First-principles data

Compound & Case & Theory & Remark & Result \\
\hline
non-crystalline Si-Al-B-O-N (cation ratio Si:Al:B = 65:18:17, N/(N+O) = 0.64) & - & r2SCAN+rVV10 & a learned potential made the glass & constant-volume specific heat (harmonic approximation, 500 K) 1.00 J/(g K); constant-volume specific heat (harmonic approximation, 600 K) 1.08 J/(g K) \\
non-crystalline ZrAlO (atomic ratio Zr:Al:O = 18.2:18.2:63.6) & P-for-O substitution, site-to-site average & hybrid DFT (HSE06) & this method missed its lab check; a learned potential made the glass; only 2 of 6 sites gave a value & vertical charge transition level above the VBM, charge +1 to 0 5.01 eV; vertical (Franck–Condon) +1 → 0 transition level below the CBM 0.34 eV \\